Computed values

| compound | space group | system | theory | remark | result |
|---|---|---|---|---|---|
| cubic GaAs | - | Li(i)-Ga(As), charge -1, C3v symmetry, atom: the defect's Li, with 7 Ga and 3 As as neighbours | DFT (r2SCAN) | - | highest single-atom vibrational wavenumber with all other atoms frozen 397 cm^-1; Einstein wavenumber along the intermediate principal axis (all other atoms fixed) 340 cm^-1; Einstein-oscillator wavenumber ν̃_E for one atom vibrating along its axis of smallest force constant in an otherwise rigid lattice 337 cm^-1 |
| MoOBr4 adsorbed on Si-terminated Mo5Si3(110) | - | - | rev-vdW-DF2 | this method missed its lab check on binding energies | harmonic ΔG_ads at 200 °C, 10 Pa -2.39 eV; harmonic ΔG_ads at 300 °C, 10 Pa -2.10 eV; harmonic ΔG_ads at 400 °C, 10 Pa -1.81 eV |
| thermal ALD of NiAl on Al-terminated NiAl(100) from Ni(Me-amd)2, then Al(CH3CH(CH2)CH3)3 | - | doses: 10 Pa for 2 s then 100 Pa for 10 s, with 5 s purges, Me-amd: N,N'-dimethylacetamidinate | a mean-field microkinetic model on rev-vdW-DF2 (worse than guessing on published processes) | this model missed its lab check; growth from the precursor alone may be false; the precursor already loosens a ligand as it lands; the model has no sink for the precursor's carbon, so any that stays limits growth; saturation is unsure, as dense layers rebuild the surface; by-products leave only because the model's crowding weakens their binding; growth, with solid C favoured; the co-reactant alone keeps depositing its own metal | net Al gain per ALD cycle at a substrate temperature of 300 °C 1.3 atoms/nm²; net Ni gain per ALD cycle at a substrate temperature of 300 °C 1.1 atoms/nm² |
| am-SiO2 with a surface F concentration of 4.1 at./nm² | - | Hf atom (bonded to 11 C and O, and to F of the surface) of intact adsorbed Hf(MeCp)2Me(OMe), surface coverage 0.69 nm⁻² | r2SCAN+rVV10 | one small patch, and a learned potential made the glass; the surface is metastable, as it has a lower form; partly dissociated, with a bond stretched by over 18% | shortest Hf–C bond length 2.27 Å; longest Hf-C bond distance 2.59 Å; Hf-O bond distance 2.34 Å; Hf–F bond length to the surface 2.20 Å; vertical distance above the highest heavy atom of the adsorbate-free surface 1.9 Å |
| bare W(110) | - | band of the bend of CH bonded to two C and W (mixed with the C-N stretch of NH bonded to C and two W; the 2nd highest in wavenumber of 7 such; 2 modes per cell) at the reacting site after the step aniline → NHPh* + H* (aniline dissociates at a bond to H), 1.1 nm² cell | DFT (PBEsol) | not checked against measurements; the product may have lower forms | absolute IR intensity A per cell (E-field perpendicular to the surface) 0.2 km/mol |
| ordered Hf0.5Zr0.5O2 | Pc | Ti(Hf)-N(O), polar orthorhombic phase, Hf and Zr in alternate (001) planes, charge 0, spin 1/2, on the O site with 2 Hf and 1 Zr at a mean 2.11 Å, about C1 symmetry, nucleus: O with 1 Hf at 2.05 Å, 1 Ti at 2.07 Å and 1 Zr at 2.16 Å, 2.62 Å from the atom with the most spin | hybrid DFT (HSE06) | this charge is never the stable one | isotropic hyperfine interaction with the oxygen-17 nucleus -9.34 MHz; ¹⁷O anisotropic HFCC A_aniso (A∥ = A_iso + 2A_aniso) -6.45 MHz; site spin magnetisation (Voronoi-cell integration) 0.036 electrons; atomic s spin population ρ_s (PAW sphere) 0.001 electrons; net p-electron spin within the atom's projector augmented-wave sphere 0.032 electrons |
| amorphous multicomponent oxide with In, Ga and Zn cations in a mole ratio of 4:1:1 | - | In atom (bonded to 6 O; 3.83 Å from the defect) at an O vacancy holding one H (charge +1; as H on metal; the missing O was bonded to 2 In, 1 Ga and 1 Zn; nearest metals Ga at 1.9 Å, In at 2.3 Å, Zn at 2.5 Å, In at 2.7 Å and In at 3.9 Å) | HSE06 on r2SCAN geometries | such values missed their lab check, which had only other elements; a learned potential made the glass | ¹¹⁵In NQCC (C_Q) 188 MHz |
| adsorbate-free Pd(111) surface | - | ordered monolayer of the carboxylic acid C19H38O2 (R-COOH → RCOO* + ½ H2, R = octadecyl), grafting density 4.36 molecules/nm², 2 per simulation cell | BEEF-vdW on rev-vdW-DF2 geometries | this kind of calculation missed its lab check; r2SCAN+rVV10's magnetism here may be an artefact; such changes were mostly too negative | coating-induced work function change -0.98 eV |
| a shorted capacitor of polar (Pca21) Hf0.5Zr0.5O2 (111) between Ru(0001) electrodes | - | 6 cation planes thick, ordered alloy, hcp Ru strained to fit the film, abrupt single-domain model, polarization counted from cubic fluorite, with V in place of all the outermost cations and 1/2 O added for each outermost cation at its top interface, polarized away from the top interface | PBEsol on r2SCAN+rVV10 geometries | not checked against measurements; sensitive to spin | change in electron barrier height at the top interface relative to the stoichiometric interface 0.23 eV |
| perovskite-type SrHfO3 co-doped on the Sr sublattice with 1 La and 1 Li per 8 formula units | - | lowest in energy of the configurations tested, no applied stress, space group Pm | DD-PBE0 on r2SCAN+rVV10 geometries | not checked against measurements | calculated bandgap 6.45 eV |
| a shorted capacitor of polar (Pca21) Hf0.5Zr0.5O2 (001) between Ta-ended TaN(111) electrodes | - | 8 cation planes thick, ordered alloy, rock-salt TaN strained to fit the film, abrupt single-domain model, polarization counted from cubic fluorite, with 1/2 N added for each outermost cation at its top interface, polarized away from the top interface | r2SCAN+rVV10 | not checked against measurements; an electrode reconstructed | out-of-plane polarization P_z of the film's central structure, evaluated at zero field with cubic fluorite as the reference 61.2 μC/cm2; electric displacement field at the center of the film 63.3 μC/cm2; out-of-plane strain ε_33 at the film's midplane (reference: bulk at the same in-plane lattice) -0.4 % |
| one Zn atom on free-standing monolayer 1T-PtS2 with one S vacancy in the upper face | - | - | r2SCAN+rVV10 | this method missed its lab check | adsorption energy at the most stable site, relative to the isolated atom (positive = bound) 1.61 eV; saddle-point energy for permeation relative to the free atom 0.27 eV; most favorable site energy measured from bulk zinc 0.07 eV; relative energy of the pass-through transition state (zero: Zn atom in its bulk) 1.95 eV |
| OH-terminated m-HfO2(-111) (terminal OH: 2.3 nm⁻², bridging OH: 2.3 nm⁻²) | - | Cl atom (bonded to Nb, and to Hf of the surface; Cl-Nb 2.51 Å, Cl-surface Hf 2.61 Å) of intact adsorbed NbCl5, surface coverage 0.76 nm⁻² | r2SCAN+rVV10 | a bond of the surface opens | vertical distance above the highest heavy atom of the adsorbate-free surface 1.0 Å |
| monoclinic ZrO2 | - | Sc(Zr)-Al(Zr), charge -1, spin 1/2, about C1 symmetry, nucleus: O with 1 Al at 2.05 Å, 1 Zr at 2.31 Å and 1 Sc at 2.37 Å, with the most spin | DD-PBE0 on HSE06 geometries | this charge is never the stable one | isotropic hyperfine interaction with the oxygen-17 nucleus -45.4 MHz; ¹⁷O anisotropic HFCC A_aniso (A∥ = A_iso + 2A_aniso) -129 MHz; ¹⁷O quadrupolar coupling constant C_Q -14.8 MHz; site spin magnetisation (Voronoi-cell integration) 0.888 electrons |
| GaN(10-10) with all outermost Ga and N atoms singly capped by F and H respectively | - | etch step *GaF + HF(g) → *GaF-F + H (on 1 N) (HF splitting its H-F bond), 0.99 nm² surface cell | HSE06-D3(BJ)//r2SCAN+rVV10 | - | calculated electronic gap of the starting thin slab model, counting surface states 3.85 eV; E_HOMO (slab, before reaction, vs. vacuum) -8.71 eV; pre-reaction lowest unoccupied energy level of the slab with respect to vacuum -4.86 eV; calculated post-reaction thin-slab bandgap (products adsorbed, surface states included) 3.86 eV |
| 4H-SiC | - | F(C)-Be(Si), 4H polytype, charge -1, on the C site with 4 Si at 1.89 Å and the Si site with 4 C at 1.89 to 1.90 Å, atom: F with 1 Si at 1.67 Å and 1 Be at 1.93 Å, part of the defect | PBEsol ΔSCF on r2SCAN geometries | such values missed their lab check, which had only other elements | F 1s core-level binding energy shift relative to substitutional F on the C site in charge state +1 -1.72 eV |
| gas-phase ligand exchange MoCp2Cl2 + AlCl3 → MoCpCl3 + AlCpCl2 | - | - | transition-state theory with Eckart tunneling on ωB97M-V//ωB97X-D3(BJ) | not checked against measurements; one step's saddle wasn't found in DFT; needs a change of spin, so may be far slower; another path, which needs no crossing of spins, may set the rate; the pair may be trapped as a complex | log10 of the high-pressure-limit rate constant (cm³ molecule⁻¹ s⁻¹) for the triplet pathway at 100 °C -23.3; log10 of the high-pressure-limit rate constant (cm³ molecule⁻¹ s⁻¹) for the triplet pathway at 200 °C -21.5; log10 of the high-pressure-limit rate constant (cm³ molecule⁻¹ s⁻¹) for the triplet pathway at 300 °C -20.3; log10 of the high-pressure-limit rate constant (cm³ molecule⁻¹ s⁻¹) for the triplet pathway at 400 °C -19.4 |
| amorphous In-Ga oxide (In:Ga = 2:1) | - | O atom (bonded to 3 In and 1 Ga at 1.88 to 2.28 Å), defect-free, quenched sample 4 | LAK on r2SCAN geometries | such values missed their lab check; a learned potential made the glass | oxygen-17 quadrupolar coupling C_Q -2.68 MHz |
| reaction Ir(EtCp)(chd)* → Ir(cyclo[CH2CHCHCHCHCH])(EtCp)* + H* on Ir(111) precovered with 5.0 O per nm² | - | 1.61 nm² cell, chd: 1,3-cyclohexadiene | r2SCAN+rVV10//rev-vdW-DF2 | the same calculation in rev-vdW-DF2 missed its lab check on clean surfaces' barriers; an adsorbed state may be short-lived | transition-state energy relative to the adsorbed reactant 0.45 eV |
| Zn diffusion along the Cu(111)/Al-terminated α-Al2O3(0001) coincidence interface | - | lattices matched 13:4 by surface cells, in-plane rotation 13.9°, Al2O3 lattice strained to fit by -4.2% and -4.2% | DFT (r2SCAN) | this method missed its lab check; an idealized interface; metastable, as the host can rebuild around the defect; the cell's two interfaces act on each other across the thin layer | vacancy-mediated migration barrier of substitutional Zn on Cu sites along [-101], as an Zn–vacancy pair 1.45 eV; vacancy-mediated migration barrier of substitutional Zn on Cu sites along [1-21], as an Zn–vacancy pair 1.45 eV; migration energy of the Zn interstitial or interstitialcy along [-101] 0.86 eV; migration energy of the Zn interstitial or interstitialcy along [1-21] 0.86 eV |
| the reaction SiH3Cl* → SiH2Cl* + H* on Si-terminated PtSi(011) (axes b < a < c) precovered with 4.4 PF3 per nm² | - | 1.58 nm² cell | rev-vdW-DF2 | this method missed its lab check on clean surfaces' barriers; the layer has a lower arrangement that the search missed; counts from the reactant's rearranged layer; the search may have missed a lower arrangement of the layer; any barrier to entering the layer is left out | E_a,app (from the gas-phase reactant) -0.18 eV |
| added nitrogen atom in amorphous Al60Ti40 | - | in one cell, at the highest saddle of the easiest endless path, with nearby atoms Al 1.83, Ti 1.94, Ti 2.01, Ti 2.14, Ti 2.17 Å away | DFT (r2SCAN) | a learned potential made the glass | Bader charge on N -1.99 e; partial atomic volume Ω_N (rough estimate) 8.1 Å3; ΔM_tot upon adding one N atom 0.20 μ_B; largest single-atom displacement in the host matrix (species: Al) 0.63 Å |
| interstitial H near the interface of SiO2 on Si(111) | - | 0.8 Å into the Si from interface 1, bonded to 2 Si at charge +1, bonded to 1 Si at charge -1 | HISS | one site in one model; its depth differs with its charge; the same calculation in HSE06 missed its lab check | effective U for charge state 0 -0.15 eV |
| amorphous multicomponent oxide with In, Ga and Zn cations in a mole ratio of 2:3:1 | - | O atom (neighbours Ga at 1.88 Å (which has 4 O), Ga at 1.88 Å (4 O), Ga at 1.89 Å (5 O)), melt-quench model no. 3, without defects, 1 eV smearing, energy calibration from the experimental ZnO peak position | r2SCAN with half a core hole | not checked against measurements; a learned potential made the glass | absolute height of the 1st of 2 peaks in the oxygen K-edge absorption spectrum 1.20 Mb; O K-edge absorption cross section at the 2nd of 2 peaks 1.24 Mb |
| 2H-AlN | - | Cd(Al), charge 0, spin 1/2, about C3v symmetry, nucleus: N with 3 Al at 1.83 to 1.87 Å and 1 Cd at 2.12 Å, 3.49 Å from the atom with the most spin, mean of 3 alike | DD-PBE0 on HSE06 geometries | - | ¹⁴N Fermi contact hyperfine constant 1.26 MHz; ¹⁴N anisotropic hyperfine constant b (A∥ = a + 2b) 3.14 MHz; ¹⁴N nuclear quadrupole coupling constant 1.22 MHz; site spin magnetisation (Voronoi-cell integration) 0.059 electrons |
| SiO2 on a 4H-SiC(11-20) substrate | - | C atom (bonded to 1 H at 1.09 Å and 3 Si at 1.86 to 1.87 Å; bonded to the added H; 0.7 Å into the 4H-SiC from the interface) at a Si vacancy with added 2 H (charge 0; 2.1 Å into the 4H-SiC from the interface) in a stack | HSE06 ΔSCF | atoms' shifts narrowly missed their lab check; one small model of the interface | C 1s binding energy minus its average over interior sites of the 4H-SiC without the defect 0.21 eV |
| the reaction H2* → 2 H* on Mo(110) precovered with 1.7 acac per nm² | - | 1.75 nm² cell, acac: acetylacetonate | rev-vdW-DF2 | this method missed its lab check on clean surfaces' barriers; the search may have missed a lower arrangement of the layer; the clean surface's cell may differ in width | coverage-induced shift of the transition-state energy from its clean-surface value, both relative to the gas phase 0.03 eV |
| TaN | Fm-3m | - | RPBE on rescaled r2SCAN geometries | not checked against measurements | ballistic conductance per cross-sectional area of the bulk crystal for [10-1] transport at 300 K 1.62 ×10¹⁵ S/m² |
| Hf0.5Zr0.5O2:Be (3.12 cat%) in the monoclinic P21/c phase with compensating V_O on 1.56% of sites | - | film constrained in plane to the (001) net of the polar phase, biaxially strained by 0%, own lowest-energy orientation, alloy modeled by one Zr16Hf15BeO63 SQS | HSE06 on r2SCAN+rVV10 geometries | not checked against measurements | energy above the polar Pca2_1 film -55.1 meV per formula unit |
| shorted ferroelectric capacitor with P4mm PbTiO3(001) meeting the terminal Co plane of CoAl(001) at both interfaces | - | TiO2-terminated bottom, PbO-terminated top, 16 cation monolayers, CsCl-prototype CoAl electrodes strained to match the film, abrupt single-domain supercell, polarization pointing toward the top electrode | HSE06 band edges on the r2SCAN+rVV10 line-up | this method missed its lab check; carriers spilled into the film in r2SCAN+rVV10, so barriers and fields reflect a pinned band edge, not the interface | conduction-band offset from the electrode Fermi level (P away from the interface) 1.34 eV; electron Schottky barrier height with polarization pointing toward the interface 0.27 eV; hole Schottky barrier height with polarization pointing away from the interface 1.55 eV; p-type SBH (polarization into the interface) 2.63 eV |
| V_As near the Al2O3/GaAs(001) interface (Ga-terminated GaAs) | - | d = 7.6 Å from interface 1 on the GaAs side, upper GaAs (001) face with cation termination contacting Al2O3, 4×Ga coordination | hybrid DFT (HSE06) | one site in one model; this method missed its lab check | isotropic part of the 69Ga hyperfine tensor at the atom with the largest spin, charge state 0 1890.6 MHz |
| AlRu | Pm-3m | Br(i), minimum-energy Br site, neighbors: 2 Al and 4 Ru, with Al dislodged from host lattice sites | DFT (r2SCAN) | - | d_min(Br-Al) 2.20 Å; d_min(Br-Ru) 2.32 Å; off-centre distance of bromine from the closest ideal aluminum site (vacated) 1.49 Å |